Simulation summary

Within DD-RSH-CAM, vanadium substituting for barium in tetragonal perovskite BaTiO3 (remark: the perfect host is probably unstable at 0 K; this method missed its lab check) is found to have a highest stable charge state of 3 e and a lowest stable charge state q of 0.00 e.
The (Al_Si + v_C) complex in 4H-SiC in P6_3mc, #186 (on the hexagonal site of C and the quasi-cubic site of Si, net spin 1 μB at charge 0 and 0 μB at charge -1) was studied in DD-r2SCAN (remark: the spin is unsure; a lower electronic state was found; such barriers missed their lab check, and real ones can be far lower), where its classical electron trapping barrier from configuration-coordinate potential energy curves, defect charge 0 before capture equals 0.12 eV, its Marcus barrier for electron capture in charge state 0 equals 0.04 eV, its classical barrier to hole trapping by the defect in charge state -1, from configuration-coordinate curves equals 2.38 eV and its Marcus barrier for valence-band hole capture by the -1 charge state equals 2.05 eV.
the second intermediate in the aqueous cleavage of the Si-O bond of Si(OSiH3)(OH)2-OSiH3 (a cluster model of SiO2) by water (6 further explicit waters, in pure water, associative path; at this point: adduct) was studied in B3LYP-D4/C-PCM, where its Si–O distance to the leaving group equals 1.959 angstrom.
The (Al_Hf + Nb_Hf) complex in monoclinic HfO2 (charge -1, spin 1/2, about C1 symmetry, nucleus: Nb with 7 O at 2.02 to 2.25 Å, part of the defect and with the most spin) was studied in HSE06 (remark: not checked against measurements), where its eQV_zz/h of the ⁹³Nb nucleus equals 113 MHz and its electric field gradient asymmetry parameter equals 0.79.
Within r²SCAN, intermetallic Ir3Ta(100) surface in Pm-3m, #221 (L12 structure, 15.6 Å slab, relaxed in the 1×1 cell, cut between atomic planes 1.95 Å apart, with Ir and Ta outermost on one side and Ir on the other, on the side cut with Ir and Ta outermost, for the Ta atom 0.01 Å below the outermost atom) is found to have an out-of-plane displacement Δz from the bulk site (positive outward) of -0.07 angstrom, an in-plane shift Δr∥ from the bulk lattice site of 0.00 angstrom, a net Bader charge of 1.53 e and a minimum Ta-Ir distance of 2.696 angstrom.
Within r2SCAN+rVV10, Mg+W co-substituted GaN in the zinc blende structure (cation site fractions: Mg 37.5%, W 12.5%) (stress-free, one quasi-random Ga24Mg18W6N48 cell) (remark: not checked against measurements) is found to have an energy difference from the wurtzite phase, E − E_wurtzite of -29.6 meV per formula unit.
the product complex for the gas-phase ligand-exchange reaction MoH2(O)Cl2 + AlH3 → MoH3(O)Cl + AlH2Cl (singlet) was studied in ωB97M-V//ωB97X-D3(BJ) (ωB97X-V for some structures) (remark: not checked against measurements), where its enthalpy relative to the separated reactants at 298 K equals -225.9 kJ mol⁻¹.
Within ωB97M-V//r2SCAN+rVV10, EtSH adsorbed on GaAs(110), with one OH on each top Ga and one H on each top As (coverage 0.74 per nm², reacted: split into C2H5S (on Ga) and H (on O), 1 S-H bond opened) (remark: not checked against measurements; the surface is metastable, as it has a lower form; other products may be lower) is found to have a reactive adsorption energy from the gas (negative if exothermic) of -0.64 eV.
the reaction Rh(EtCp)(chd)* → Rh(cyclo[CH2CHCHCHCHCH])(EtCp)* + H* on Rh(100) (chd: 1,3-cyclohexadiene) was studied in harmonic transition-state theory on RPBE//rev-vdW-DF2 (remark: a lower path, on which other bonds change too, may exist; the reactant is unbound in this method, so this means little), where its log10 k_fwd (s⁻¹) at 200 °C equals 4.7, its log10 k_fwd (s⁻¹) at 300 °C equals 6.0 and its log10 k_fwd (s⁻¹) at 400 °C equals 7.0.
diffusion of titanium along the Σ3 (111)[1-10] symmetrical tilt grain boundary in face-centered cubic iridium was studied in GGA-PBEsol (remark: the same calculation in r2SCAN missed its lab check), where its Q along [1-10] (formation + migration) equals 4.09 eV, its Q along [11-2] (formation + migration) equals 4.09 eV, its activation energy in the easiest direction minus the bulk value equals -0.71 eV and its activation energy in the easiest direction minus the bulk value, plus the segregation energy equals -0.84 eV.
Within r²SCAN, molybdenum carbide (Mo2C) in Pbcn, #60 (ζ-Fe2N-type structure, axes a < c < b, in tension along [010], other stresses relaxed) is found to have a transverse strain along [100] at 1% tensile strain of -0.4 %, a transverse strain along [100] at 2.5% tensile strain of -0.9 %, a transverse strain along [100] at 5% tensile strain of -1.8 %, a transverse strain along [100] at 7.5% tensile strain of -2.5 % and a transverse strain along [100] at 10% tensile strain of -3.2 %.
Within RPBE//r2SCAN+rVV10, the reaction N-GaMe2* + NH3 + NH3 → N-GaMe(NH2)* + CH4 + NH3 (co-reactant's ligand exchange; following N-H* + GaMe3 → N-GaMe2* + CH4; the grafted Ga is bonded to one N and one NH2 of the surface) on (NH2 + H)/GaN(10-10) at a coverage of one NH2 on each surface Ga and one H on each surface N (0.99 nm² cell) (remark: not checked against measurements) is found to have an Eco-ads (both molecules, before reaction), negative if bound of -0.10 eV, an E_rxn (non-interacting reactants to non-interacting products) of -0.58 eV, a ΔE from infinitely separated reactants to infinitely separated products for the best of the sites tested of -0.70 eV, an E(adsorbed products before desorption) − E(separated reactants) of -0.61 eV and an energy of desorption of both gaseous products of 0.03 eV.
Within vdW-DF2, the ethanethiol/Ag(111) adsorption system with a bare substrate surface (coverage 0.87 per nm², intact) (remark: the same calculation in r2SCAN+rVV10 missed its lab check) is found to have an adsorption energy (negative if bound) of -0.44 eV.
The (C_O + Zn_Al) complex in alpha-Al2O3 (charge 0, spin 1/2, about C1 symmetry, nucleus: C with 1 O at 1.57 Å and 3 Al at 1.94 to 2.04 Å, part of the defect and with the most spin) was studied in r2SCAN on HSE06 geometries (remark: this charge is never the stable one; in a test radical the isotropic part was over 25% off the all-electron value), where its isotropic HFCC for ¹³C equals 132 MHz and its dipolar part of the ¹³C hyperfine interaction, (A∥ − A_iso)/2 equals 73.2 MHz.
One impact of a neutral 50 eV Ar atom on p(2×2) buckled-dimer model of the bare Si0.5Ge0.5(100) surface (incident at 75° from the normal, on a line that passes 1.37 Å from Ge 1.4 Å below the top and 1.78 Å from Si 0.9 Å below the top, slab at 0 K, depths below the host's highest atom, negative above it) was studied in r2SCAN molecular dynamics (remark: one trajectory, not a mean), where its instantaneous penetration depth of the projectile at 0.8 fs equals -3.37 angstrom, its instantaneous penetration depth of the projectile at 5 fs equals -3.20 angstrom, its instantaneous penetration depth of the projectile at 9.2 fs equals -3.03 angstrom, its instantaneous penetration depth of the projectile at 13.4 fs equals -2.86 angstrom, its instantaneous penetration depth of the projectile at 17.6 fs equals -2.70 angstrom and its instantaneous penetration depth of the projectile at 21.8 fs equals -2.53 angstrom.
C on O's site next to interstitial Cu in α-quartz SiO2 in P3221 (in its lowest form at each charge) was studied in HSE06 (remark: not checked against measurements), where its defect relaxation volume for q = 0 equals 27.1 Å³.
Within HSE06 on r2SCAN geometries, P on S's site at the perfect screw dislocation in ZnS in F-43m (Burgers vector 1/2⟨110⟩, line along ⟨110⟩, core structure: shuffle set, in the middle of a six-membered ring, one defect per 15.2 Å of line) (remark: the same calculation in r2SCAN missed its lab check in Si) is found to have a dislocation binding energy of the defect with charge -1, positive if attractive of 0.13 eV and a dislocation binding energy of the defect with charge +1, positive if attractive of 2.03 eV.
Within PBE0-D3(BJ)/SMD//B3LYP-D4, aqueous-phase Si–H bond breaking induced by the NH2O⁻ ion in the Si native-oxide model cluster Si(OSiH3)2(SiH3)–H (3 further explicit waters, etchant at 1 mol/L, associative path) (remark: this method missed its lab check; no saddle was found, so a constrained structure stands in for it) is found to have a Gibbs energy of activation Δ‡G for TS1 measured from the isolated reactants (formation of the Si-O bond, 25 °C) of 29.6 kJ mol⁻¹.
The reaction O-In(NMe2)2* + H2O → O-In(NMe2)(OH)* + HNMe2 (co-reactant's ligand exchange; following O-H* + In(NMe2)3 → O-In(NMe2)2* + HNMe2; the grafted In is bonded to one O and one OH of the surface) on hydroxylated rutile SnO2(110) with 4.7 terminal OH and 4.7 bridging OH per nm² (1.29 nm² cell) was studied in rev-vdW-DF2//r2SCAN+rVV10 (remark: not checked against measurements; sensitive to the slab's thickness; the starting fragment isn't quite the equation's), where its adsorption energy prior to reaction, negative for binding equals -0.92 eV, its reaction energy with both reactants and products at infinite separation equals -0.22 eV, its E_rxn at the most stable site found (separated products vs. separated reactants) equals -0.35 eV, its energy of reaction from isolated reactants to adsorbed products, before any product desorbs equals -0.98 eV and its energy needed to release the adsorbed product into the gas phase equals 0.76 eV.
H atom transfer from adsorbed CH2CN to the Al-terminated NiAl(100) surface, leaving CHCN* was studied in rev-vdW-DF2 (remark: this method missed its lab check), where its activation barrier relative to the adsorbed reactant equals 1.63 eV.
The (Bi_Ge + S_Ge) complex in Ge (at the measured lattice, charge -1, atom: S with 3 Ge at 2.27 to 2.84 Å, part of the defect) was studied in PBEsol ΔSCF on r2SCAN geometries (remark: such values missed their lab check, which had only other elements; one k-point can split like atoms by about 0.3 eV; less sure, as charge may have moved towards the hole), where its S 2p core-level binding energy shift relative to substitutional S on the Ge site in charge state 0 equals -0.91 eV.
the surface reaction C5H5* + O* → cyclo[CCHCHCHCH]* + OH* over Cu(111) was studied in r2SCAN+rVV10//rev-vdW-DF2 (remark: not checked against measurements), where its ΔE of reaction with adsorbates at infinite separation equals 0.58 eV.
Within r²SCAN, La/W co-substituted Pca2₁ ZrO2 (La on 12.5% of cation sites, W on 6.25% of cation sites) (stress-free, one quasi-random Zr26La4W2O64 cell) is found to have a one third of the trace of the static dielectric tensor at fixed strain of 31.2, an ε11^S (static, a = long axis) of 23.6, an ε22(0), electronic plus ionic, at fixed strain of 35.8 and a polar-axis (c) static dielectric constant, strain-clamped of 34.1.
Within r2SCAN+rVV10, AlN(0001) with OH on three of every four top Al atoms and H2O on the fourth, with adsorbed CF2 (coverage 1.00 per nm², reacted: CHF2 (with H from the surface, on O)) (remark: not checked against measurements; the slab has an unscreened polarization field; the surface is metastable, as it has a lower form; other products may be lower) is found to have a reactive adsorption energy from the gas (negative if exothermic) of -3.16 eV.
Within HSE06 (relaxed in HSE06), a single absorbed water molecule (intact H₂O or 2 OH) in bulk amorphous Ga-Zn oxide, Ga:Zn = 1:1 (at a site beside a void where it rests at charge 0 as two hydroxyls, with O bonded to Ga at 1.92 Å, Zn at 2.12 Å, and O bonded to Zn at 2.07 Å, Zn at 2.13 Å, Zn at 2.20 Å, Fermi level at the conduction band minimum, against water vapour) (remark: a learned potential made the glass; not checked against measurements, and a related check on crystals missed; without dispersion; one site in one model; includes a lasting rearrangement of the glass) is found to have an E_form, charge state 0 of -1.22 eV.
Pd_Ti in tetragonal SrTiO3 in I4/mcm, #140 (net spin 1 μB at charge -1 and 2 μB at charge -2) was studied in r²SCAN (remark: depends on the cell's size; may include a distortion of the host itself; such energies were too low in their lab check), where its vertical electron photoionization energy of the defect in charge state -2 equals 1.49 eV and its Eem^vert (h⁺ capture, initial q = -2) equals 0.81 eV.
Within r2SCAN-D4//ωB97X-D3(BJ), gas-phase ligand exchange between GaHF2 and AlH3 to form GaH2F and AlH2F (remark: not checked against measurements) is found to have a heat of reaction ΔH at 298 K of -99.7 kJ mol⁻¹.
Ru24W36C40 with an amorphous structure (melt-quenched) was studied in LDA on PBEsol geometries (remark: some light atoms bonded to each other; not fully relaxed; a learned potential made the glass), where its DOS at EF equals 0.49 states/(eV atom).
the gas-phase abstraction Cu(P(CH3)3)(acac) + NH2 → Cu(P(CH2)(CH3)2)(acac) + NH3 (acac: acetylacetonate) was studied in PW6B95-D3(BJ)//ωB97X-D3(BJ) (remark: the same calculation in ωB97M-V missed its lab check on transition metals' reaction enthalpies), where its heat of reaction ΔH at 298 K equals -41.0 kJ mol⁻¹.
Within harmonic transition-state theory on r2SCAN+rVV10//rev-vdW-DF2, the reaction MoCp2* → Mo(cyclo[CCHCHCHCH])(Cp)* + H* on Mo(111) (remark: the same calculation in rev-vdW-DF2 missed its lab check on barriers; an adsorbate's ring lies on the surface, and has nearly left its metal) is found to have a log₁₀(k_−1/s⁻¹), reverse step, per site with θ = 1 for each reacting adsorbate, T = 300 °C of 2.8.
Within TASK, near-interfacial V_O defect with one S atom added, a-HfO2 on a-In2O3 (1.0 Å into the amorphous HfO2 from interface 1) (remark: one site in one model; a metastable level in HSE06; includes a wider rearrangement of the stack; its depth differs with its charge; the same calculation in HSE06 missed its lab check) is found to have an ε(+6/+4) − E_VBM, a-In2O3 of 0.84 eV.
Within LC-ωPBE-D3(BJ)/SMD//B3LYP-D4, the aqueous reaction H3PO4 + Zr(OH)3(OZrF(OH)2) → ZrF(OH)2(OP(O)(OH)2) + Zr(OH)4 (undissociated molecules at 1 mol/L in pure water, no explicit solvent) (remark: checked against only a few measurements) is found to have a ΔG of reaction (25 °C) of -16.3 kJ mol⁻¹.